Computed values

We ran HSE06 + Boltzmann transport with a constant mean free path on Ta2NiSe7 (space group C2/m) (r2SCAN structure, axes b < a < c) (remark: the same calculation in r2SCAN missed its lab check; without dispersion, so weakly bound layers or chains may lie too far apart; its Fermi surface is small, so slight doping could change this greatly; so anisotropic that a polycrystal's value can lie far from the mean) and found that its Hall carrier concentration nH at 295 K (from the magnitude of the mean RH) is 0.0631 ×10²² cm⁻³ and its ratio of Hall mobility to mean free path (in nm) at 295 K is 4.61 cm2/V·s.